Simulation summary

With r2SCAN+rVV10, we obtain for hexagonal LaI2F in P63/mmc, no. 194 an exfoliation energy normalised by in-plane area of 13.0 meV/Å^2, an exfoliation energy per atom of 52 meV atom⁻¹, a monolayer ionization energy of 6.79 eV and an electron affinity EEA of the free-standing monolayer of 3.70 eV.
With CCSD(T) embedded in RPA+, we obtain for Ga vacancy hopping in gallium mononitride (GaN) (wurtzite, charge state -3) (remark: not checked against measurements) a migration barrier for the second-shortest hop (3.18 Å) of 2.13 eV.